Simulation summary

MACE-MPA-0 (machine-learned potential) predicts that TaZr2Mn (#71) has a lowest optical phonon at the zone centre (negative if imaginary) of 50.90 cm⁻¹.
DFT (PBEsol) gives TaNbCu3In3 (#99) a lowest optical phonon at the zone centre (negative if imaginary) of 51.85 cm⁻¹.
PET-OMAD-S (machine-learned potential) predicts that Hg7SeTe6 (#160) has a lowest optical phonon at the zone centre (negative if imaginary) of 10.00 cm⁻¹.
PET-OMAD-S (machine-learned potential) gives Nb5WSn2 (#115) a lowest optical phonon at the zone centre (negative if imaginary) of 83.95 cm⁻¹.